DFT results

With DFT (LDA), we obtain for ClF4NSn4 [Cm] a hole mass (harmonic mean over directions) of 0.516 m_e.

With optB86b-vdW, we obtain for Ni [Fm-3m] a magnetic moment of 0.6 μB per atom. Experiment gives it a saturation moment per atom of 0.616 μB (extrapolated to 0 K).

Calculations on Ga3P2As [Imm2] (-2.4% uniaxial strain along [001]) with DFT-PBE yield an electron effective mass of 0.07 electron masses.

Calculations on CoCuPt2 [R-3m] with PET-OMat-S (machine-learned potential) yield a formation energy of -0.1 eV per atom.

With PET-OMat-S (machine-learned potential), we obtain for HfSi4Ta2W [Pm] a lowest optical phonon at the zone centre (negative if imaginary) of 113.9 cm⁻¹.

With PET-OMat-S (machine-learned potential), we obtain for Co4PSb3Zr4 [P-43m] a longitudinal speed of sound in a polycrystal of 5.558 km/s, a transverse speed of sound in a polycrystal of 3.272 km/s and an elastic Debye temperature of 411.6 K.

Calculations on wurtzite indium monoantimonide [P6_3mc] ([0001]–[11-20] shear strain: +1.5%) with DFT-r2SCAN yield an energy relative to the unstrained cell of 0.404 meV/atom and a shear stress of 0.252 GPa.

With PET-MAD-S 1.6 (machine-learned potential), we obtain for an ultrathin sheet of O3Tl4 (in-plane strain: -1%, biaxial) an energy relative to the unstrained cell of 0.401 meV/atom and a mean in-plane stress, positive in tension of -0.406 N/m.

Calculations on AlGaNP [Pm] ([001]–[100] shear strain: +1.5%) with DFT-PBE yield a lowest optical phonon at the zone centre (negative if imaginary) of 59.08 cm⁻¹.

With SevenNet-0 (machine-learned potential), we obtain for PdSeTe [P2_1/c] (uniaxial strain ε = +0.8% along [001]) (remark: doubtful: this method may have relaxed the cell to another structure than the given one) an energy relative to the unstrained cell of 0.092 meV/atom and a uniaxial stress, positive in tension of 0.162 GPa.

With DFT-PBEsol, we obtain for an ultrathin sheet of Bi3SbTe6 (uniaxial strain εxx = +1%, x ∥ shortest lattice vector) an electron affinity of 4.5 eV.

Calculations on Al5CoTiW [P4/mmm] with SevenNet-l3i5 (machine-learned potential) yield a lowest optical phonon at the zone centre (negative if imaginary) of 23.37 cm⁻¹.

With DFT (LDA), we obtain for Li2Y [Fd-3m] a density of states within about 0.2 eV of the Fermi level of 0.860 states/eV per atom, a shear modulus (Hill average) of 9.11 GPa, a Young's modulus (Hill average) of 24.62 GPa, an elastic constant C11 of 42.96 GPa, an elastic constant C12 of 19.94 GPa and an elastic constant C44 of 7.79 GPa.

Calculations on AsGaIn2N2 [Imm2] with DFT-r2SCAN yield a bulk modulus of 112 GPa.

With RPBE, we obtain for zinc-blende ZnS (uniaxial strain ε = -2.4% along [110]) a mean electronic relative permittivity of 5.768 and a long-wavelength refractive index (mean over directions) of 2.402. Measurements on unstrained ZnS (sphalerite, F-43m) find an electronic permittivity of 5.2 and a refractive index of 2.37 (at 589 nm, mineral).

With DFT-PBE, we obtain for HfO8SnZr2 [P-4m2] a density of 7.242 g/cm³, a mean distance to the nearest neighbour of 2.063 Å, a lattice constant a of 3.610 Å, a lattice constant c of 10.69 Å and a mean distance from the Sn site to its 4 nearest neighbours of 2.070 Å.